{"formula": "CuGeAsTe", "sg": "R3m", "case": "temperature: 300", "xc": "Boltzmann equation in PET-MAD, on a structure that the potential relaxed and DFT didn't", "remark": "without scattering by electrons; metallic, and in good metals electrons carry most of the heat; the lattice part leaves out scattering by electrons, so may be too high", "mean lattice thermal conductivity at 300 K by the Boltzmann equation in a learned potential [W/(m K)]": 12.82, "lattice thermal conductivity in its best direction at 300 K by the Boltzmann equation in a learned potential [W/(m K)]": 13.40, "lattice thermal conductivity in its worst direction at 300 K by the Boltzmann equation in a learned potential [W/(m K)]": 11.65, "ratio of the best direction's lattice thermal conductivity to the worst's at 300 K by the Boltzmann equation in a learned potential": 1.15, "mean lattice thermal conductivity with one isotope of each element at 300 K by the Boltzmann equation in a learned potential [W/(m K)]": 13.27, "lattice thermal conductivity along a at 300 K by the Boltzmann equation in a learned potential [W/(m K)]": 13.40}
{"formula": "M-gadolinium niobate", "case": "temperature: 300, grain: 20", "xc": "Boltzmann equation in PET-OMat, on a structure that the potential relaxed and DFT didn't", "remark": "without scattering by spins", "mean lattice thermal conductivity at 300 K by the Boltzmann equation in a learned potential [W/(m K)]": 2.98, "lattice thermal conductivity in its best direction at 300 K by the Boltzmann equation in a learned potential [W/(m K)]": 3.55, "lattice thermal conductivity in its worst direction at 300 K by the Boltzmann equation in a learned potential [W/(m K)]": 2.27, "ratio of the best direction's lattice thermal conductivity to the worst's at 300 K by the Boltzmann equation in a learned potential": 1.56, "mean lattice thermal conductivity with one isotope of each element at 300 K by the Boltzmann equation in a learned potential [W/(m K)]": 2.98, "lattice thermal conductivity along a at 300 K by the Boltzmann equation in a learned potential [W/(m K)]": 3.15}
{"formula": "CdTe", "sg": "F-43m", "case": "temperature: 300", "xc": "Boltzmann equation in PET-MAD, on a structure that the potential relaxed and DFT didn't", "mean lattice thermal conductivity at 300 K by the Boltzmann equation in a learned potential [W/(m K)]": 5.41, "lattice thermal conductivity in its best direction at 300 K by the Boltzmann equation in a learned potential [W/(m K)]": 5.41, "lattice thermal conductivity in its worst direction at 300 K by the Boltzmann equation in a learned potential [W/(m K)]": 5.41, "ratio of the best direction's lattice thermal conductivity to the worst's at 300 K by the Boltzmann equation in a learned potential": 1.00, "mean lattice thermal conductivity with one isotope of each element at 300 K by the Boltzmann equation in a learned potential [W/(m K)]": 5.52, "mean width of the phonons, as a share of their frequency, at 300 K by the Boltzmann equation in a learned potential [%]": 3.45, "measured": "thermal conductivity 5.85 W/(m K) (sphalerite, 300 K)"}